Q: What does HSE06 give for CsCa4P2As (P4/mmm, #123)?
A: The elastic modulus C44 is -3.17 GPa.

Q: What does PBEsol give for CaYCuAg (F-43m, #216)?
A: The elastic modulus C44 is 31.90 GPa, the orientationally averaged unscreened plasma frequency is 5.381 eV, the direction-averaged resistivity scaling figure of merit (ρ0λ) is 9.733 10⁻¹⁶ Ω m², the polycrystalline Poisson's ratio ν (Hill average) is 0.304, the polycrystalline P-wave velocity is 4.138 km/s and the polycrystalline transverse sound velocity is 2.196 km/s.

Q: What does PET-OMAD-S (machine-learned potential) give for ZrSi2O6 (P-31m, #162)?
A: The elastic modulus C44 is 148.9 GPa, the polycrystalline Poisson's ratio ν (Hill average) is 0.264, the polycrystalline P-wave velocity is 9.530 km/s, the polycrystalline transverse sound velocity is 5.396 km/s and the Debye characteristic temperature from elastic data is 845.6 K.

Task: estimate the PET-MAD-S 1.6 (machine-learned potential) result for Zr3Ag2AuAl3 (P-62m, #189).
Answer: elastic modulus C44 75.20 GPa, polycrystalline Poisson's ratio ν (Hill average) 0.332, polycrystalline P-wave velocity 4.703 km/s, polycrystalline transverse sound velocity 2.358 km/s and Debye characteristic temperature from elastic data 297.4 K